Computed values

Crystal; Space group; System; Functional; Remark; Result
trigonal ordered InP0.75As0.25; P3m1, #156; +2.4% uniaxial strain along [0001], other dimensions held; PBEsol+D3; -; "E_strained − E_unstrained 5.991 meV atom⁻¹; uniaxial stress (tension positive) 2.992 GPa"
rhombohedral ZrS2 (zirconium sulfide); R-3m, #166; at 1 GPa; rev-vdW-DF2; -; lowest zone-center optical phonon frequency (negative if imaginary) 152.4 cm⁻¹
BaCa2Bi2; P-3m1; -; DFT-HSE06; -; calculated energy band gap 1.63 eV
orthorhombic Y2IrSi (yttrium iridium silicide); Amm2, #38; -; WC; -; cell volume per atom 21.3 Å3/atom
ScCdPt2In2; P-4m2; -; DFT-PBEsol; -; "N(E) within ~0.2 eV of EF 0.671 states/eV per atom; shear modulus (VRH average) 16.62 GPa; isotropic Young's modulus in the Voigt–Reuss–Hill (VRH) scheme 47.33 GPa; single-crystal elastic constant C11 136.4 GPa; single-crystal elastic constant C12 92.67 GPa; single-crystal elastic constant C13 84.87 GPa"
monoclinic Rb2ThSnS4 (rubidium thorium tin sulfide); P2/m, #10; -; DFT-HSE06; without LO-TO splitting; highest phonon wavenumber at q = 0 (without LO–TO splitting) 291 cm⁻¹
BaSrTe2; R3m; -; DFT-PBEsol; without LO-TO splitting; highest phonon wavenumber at q = 0 (without LO–TO splitting) 142 cm⁻¹
triclinic CuAgCdSiSe2Te2; P1, #1; -; HLE16; doubtful; harmonic average of the effective mass of holes over crystal directions 0.474 m_0
hexagonal LuTaAs2 (lutetium tantalum arsenide); P6_3/mmc, #194; -; HISS; -; calculated energy band gap 0.00 eV
tetragonal intermetallic Zr8HfTiGa2; I4/mmm, #139; -; DFT-HSE06; -; E_f -0.13 eV/atom
Pt5Au; P4/mmm; +1.2% biaxial strain in the (001) plane; DFT-r2SCAN; -; cell volume per atom 15.7 Å3/atom
Sc3SbBi2; P-3m1; -; OFR2; -; cell volume per atom 25.9 Å3/atom
tetragonal intermetallic Fe4Ir; I4/m, #87; +3% uniaxial strain along [110]; SevenNet-0 (machine-learned potential); without LO-TO splitting; highest phonon wavenumber at q = 0 (without LO–TO splitting) 304 cm⁻¹
HfW2TiO8; Cmmm; on the lattice of HfZr2TiO8; DFT-PBEsol; -; N(E) within ~0.4 eV of EF 0.514 states/eV per atom
rhombohedral SrCdNBr; R-3m, #166; -; TASK; -; harmonic average of the effective mass of holes over crystal directions 0.983 m_0
ScLaYAg; P4mm; -; DFT-r2SCAN; doubtful: it relaxed to a cell whose proportions differ from the given one's by over 8%; E_f -0.10 eV/atom